Simulation summary

Al4Pt3Co [R3] / HSE06 hybrid DFT / calculated energy gap: 0.00 eV
tin ditelluride (SnTe2) [P-3m1], (10-11)-oriented surface, 9.3 Å thick film / DFT (PBEsol) / surface formation energy: 0.49 J/m2
MoNb2Se2Te4 [P3m1] / HSE06 hybrid DFT / density of states N(E) averaged over approximately E_F ± 0.4 eV: 0.478 states/eV per atom
AlInAsSb [P3m1], neutral antisite Al on the As sublattice (Al_As), simulation box of 36 atoms / HSE06 hybrid DFT (remark: doubtful: the moment doesn't fit the electron count, so bands are partly filled on this k-mesh) / calculated largest spacing between adjacent energy levels near the Fermi level: 0.225 eV / calculated energy separation between the highest filled and lowest empty states: 0.000 eV / cell spin magnetic moment: 1.5 μ_B / highest spin moment of any atom: 0.214 μ_B
Ga2S5 [C2/m] / DFT-LDA / V/N: 19.9 Å3/atom
Hg2MgTe3 [Imm2] / PET-MAD-S 1.6+D3(BJ) (machine-learned potential) / lowest zone-center optical phonon frequency (negative if imaginary): 19.87 cm^-1
Sn3Pt2 (10-11) surface [R-3c], 8.3 Å thick film / SG4 / WF: 4.27 eV
Ca3SeC3 [P-6m2] / r²SCAN+D3(BJ)-ATM / conduction-band effective mass: 1.19 m_e
Ga6CoCa [P4/mmm], neutral missing Ga atom (v_Ga) (9-fold site), simulation box of 32 atoms / r2SCAN meta-GGA / density of states N(E) averaged over approximately E_F ± 0.4 eV: 0.443 states/eV per atom
CaHfO3 [R-3], (0001) surface, 10.1 Å film / DFT-LDA / electron affinity: 0.97 eV
BiAlS2 [C2/m] / OFR2 (remark: doubtful) / density of states N(E) averaged over approximately E_F ± 0.4 eV: 0.134 states/eV per atom
SnPbSSe [R-3m] / HISS / calculated smallest direct gap: 0.359 eV
MgBaSe2O8 [R-3] / r2SCAN meta-GGA / conduction-band effective mass: 0.55 m_e
NbTeI3 [P2/c] / PET-MAD-S 1.6+D3(BJ) (machine-learned potential) / V/N: 35.5 Å3/atom
Ga2PdRu [Fm-3m], Au on the Ru site (Au_Ru), 1/8 substitution / r²SCAN+rVV10 / density of states N(E) averaged over approximately E_F ± 0.4 eV: 0.462 states/eV per atom
Sc2Sb [P4/nmm], (101) surface, 11.0 Å film / r²SCAN+SOC (remark: doubtful: it includes the strain energy of another functional's geometry) / surface formation energy: 1.54 J/m2
MoTa5 [P4/mmm] / HISS / density of states N(E) averaged over approximately E_F ± 0.2 eV: 0.887 states/eV per atom
RhIrW (010) surface [P21/m], 8.7 Å thick film / r2SCAN meta-GGA / surface formation energy: 2.74 J/m2
GaPtBa2 (11-20) surface [R3m], 4.5 Å thick film / PET-OMAD-S (machine-learned potential) / surface formation energy: 0.42 J/m2
TiCoNiCu [Pmmm], Pt substituting for Ni, 1 in 8 / HSE06 hybrid DFT / density of states N(E) averaged over approximately E_F ± 0.4 eV: 0.221 states/eV per atom
AlAg2Sc2 (110) surface [Cmmm], 8.4 Å thick film / DFT (PBEsol) / WF: 3.29 eV
Y2Te3 [Fddd], (001) surface, 19.3 Å film / DFT (PBEsol) / calculated energy gap: 0.58 eV
GaIn7PAs7 [P1], Te on the As site (Te_As) (site 5 of 7), 1/14 substitution / r²SCAN+D3(BJ)-ATM / calculated largest spacing between adjacent energy levels near the Fermi level: 0.258 eV / calculated energy separation between the highest filled and lowest empty states: 0.000 eV
Y2RhSi2 [P4/mbm] / PET-MAD-S 1.6 (machine-learned potential) / C44: 77.10 GPa / ν_VRH: 0.239 / longitudinal acoustic velocity (polycrystalline average): 5.959 km s⁻¹ / transverse wave speed c_T in a polycrystalline solid: 3.490 km s⁻¹ / Θ_D (elastic): 431.8 K